Simulation summary

We ran r2SCAN+rVV10 on Cs3Nd2ErS6 [C2/m] and found that its average volume per atom is 29.9 A^3/atom.
We ran r2SCAN meta-GGA on AgZn6Ga12 [R-3, No. 148] and found that its average volume per atom is 17.6 A^3/atom.